Formula, Case, Theory, Remark, "Segregation energy relative to the equivalent site in bulk NiSi (negative if bound), most stable site [eV]"
manganese substituted for nickel at the (101) twin boundary in MnP-structured NiSi, number of solute atoms per unit GB area = 0.99 nm⁻², RPBE, not checked against measurements; a lower structure may exist; the solute's site lies off the boundary plane; the functionals disagree on the sign, 0.42